| Compound | Symmetry | Case | Theory | Remark | Result |
|---|---|---|---|---|---|
| rhombohedral Bi2Se3 | R-3m | interstitial Cu, in the growth that favours it most, with chemical potentials relative to the elements of 0 eV for Cu | r2SCAN+rVV10 with HSE06 band edges | a lower state may be missing; not checked against measurements | E_form at the VBM (q = +3) 0.42 eV; E_form at the VBM (q = +1) -0.22 eV; defect formation energy at mid-gap 0.18 eV |
| a-In–Ga–Zn–O with cation ratio In:Ga:Zn = 5:1:6 | - | Zn atom (bonded to 5 O at 1.89 to 2.35 Å), melt-quench model no. 7, without defects | r2SCAN with semicore states | such values missed their lab check; a learned potential made the glass | nuclear quadrupole coupling constant C_Q of ⁶⁷Zn -30.2 MHz |
| GaN | - | Sc_Ga–V_N center, charge +2, spin 1/2, about Cs symmetry, nucleus: Ga with 4 N at 1.92 to 2.00 Å, 6.04 Å from the atom with the most spin, mean of 2 alike | r2SCAN on HSE06 geometries | rough, as it's sensitive to the k-mesh; the isotropic part lacks core polarization; in a test radical the isotropic part was over 25% off the all-electron value | ⁶⁹Ga isotropic hyperfine coupling 15.5 MHz; Ga-69 dipolar hyperfine constant A_dip (A∥ = A_iso + 2A_dip) 1.60 MHz |
| CoSi2 | Fm-3m | vacancy-mediated migration of Zn, replacing silicon, with a silicon-site vacancy as its partner | DFT (r2SCAN) | not checked against measurements; a structure wasn't relaxed in its final electronic state; an upper bound; activation energies built on it missed their lab check | migration energy for three-dimensional diffusion 1.41 eV; maximum saddle-point energy of the dopant-moving jumps, with the lowest dopant–vacancy pair as zero 0.90 eV |
| the transition state of the gas-phase ligand exchange TiH3Cl + SiH4 → TiH4 + SiH3Cl | - | singlet path | ωB97X-D3(BJ) | - | Si···Cl separation in the nascent bond 2.27 Å; Si–Cl Mayer bond order (forming bond) 0.70 |
| amorphous InGaZnO4 | - | O atom (neighbours Ga at 1.84 Å (which has 4 O), In at 2.23 Å (4 O), Zn at 2.35 Å (5 O), In at 2.40 Å (6 O); 5.22 Å from the defect) at an O vacancy holding one H (charge 0; as H on metal; the missing O was bonded to 3 In; nearest metals In at 2.0 Å, In at 2.2 Å, In at 2.3 Å, Zn at 3.1 Å and In at 3.1 Å) | DFT (r2SCAN) | a learned potential made the glass; the structure isn't a minimum in HSE06; it may ionize in a larger cell; this form is never the stable one in HSE06 | l = 0 component of the spin population in the atom's PAW augmentation sphere 0.005 electrons; p-orbital spin population in the atom's PAW sphere 0.038 electrons |
| corundum (Al2O3) | - | C_O–Zn_Al center, charge +2, spin 1/2, about C1 symmetry, nucleus: Zn with 3 O at 1.85 to 2.13 Å and 1 C at 2.11 Å, part of the defect, 2.11 Å from the atom with the most spin | hybrid DFT (HSE06) | the isotropic part lacks core polarization | a_iso(⁶⁷Zn) 48.0 MHz; ⁶⁷Zn anisotropic hyperfine constant b (A∥ = a + 2b) 4.90 MHz |
| cubic Y2O3 | Ia-3 | Si on Y's site next to a vacancy of Y, charge -1, spin 1/2, on the Y site with 6 O at a mean 2.28 Å and the Y site with 6 O at a mean 2.28 Å, about C1 symmetry, nucleus: Y with 6 O at 2.24 to 2.33 Å, 4.96 Å from the atom with the most spin | r2SCAN on HSE06 geometries | this charge is never the stable one | net unpaired spin inside the atomic Voronoi polyhedron 0.002 electrons |
| CH3N(CH2)CH3* → CH3N(CH2)CH2* + H* step on the (001) face of Al/Cu-terminated η2-CuAl, indexed with b < c < a | - | - | rev-vdW-DF2 | this method missed its lab check | activation energy (E_a) relative to the adsorbed reactant state 1.44 eV |
| silicon nitride wet-etch step in which aqueous HF with H3PO4 breaks the Si-N bond of the model cluster Si(OH)2F-NHSiH3 | - | 3 additional explicit water molecules, 1 M preassociated etchant, associative pathway | ωB97M-V/C-PCM//B3LYP-D4 | this method missed its lab check | Gibbs energy change ΔG for forming the prereaction complex from the separated reactants at 25 °C 20.7 kJ mol⁻¹; Gibbs energy of activation Δ‡G for TS1 measured from the isolated reactants (formation of the Si-O bond, 25 °C) 57.6 kJ mol⁻¹; free energy of intermediate 1 (adduct) at 25 °C with respect to the separated reactants 10.7 kJ mol⁻¹; free energy of the second transition state (Si–F bond formation and hydrogen transfer) with respect to the isolated reactants at 25 °C 54.5 kJ mol⁻¹; free energy of intermediate 2 (an adduct) with respect to the isolated reactants at 25 °C -11.5 kJ mol⁻¹; G_rel of the 3rd TS (Si-O bond-breaking step, T = 25 °C, zero at isolated reactants) 11.6 kJ mol⁻¹ |
| O vacancy with added N near the interface of monoclinic HfO2(001) on amorphous SiO2 | - | a-SiO2 side of interface 1, d = 0.6 Å | DFT (r2SCAN) | one site in one model; the defect moves or rebonds away from this site; includes a wider rearrangement of the stack; the same calculation in HSE06 missed its lab check | (+1/-1) charge transition level above the VBM of monoclinic HfO2 1.93 eV |
| distorted form of the adsorbate-free c-TaN(100) surface | - | surface Ta atom (bonded to 5 N, and to 2 C of the adsorbate; 0.6 Å below the adsorbate-free surface's top heavy atom) beside intact adsorbed thiophene, at a coverage of 0.65/nm² | r2SCAN+rVV10 | the thin slab distorts; the surface is metastable, as it has a lower form | smallest bonded Ta–N distance 2.19 Å; largest bond length d(Ta–N) 2.32 Å; shortest Ta(surface)–C(adsorbate) bond length 2.71 Å; longest Ta–C bond length to the adsorbate 2.72 Å |